DFT results

Q: What does r²SCAN+rVV10 give for anatase O2Ti(110) surface (6.6 Å thick film)?
A: The calculated direct gap Eg,dir is 2.642 eV.
In experiments on bulk O2Ti (anatase, I41/amd), the smallest direct gap is 3.5 eV.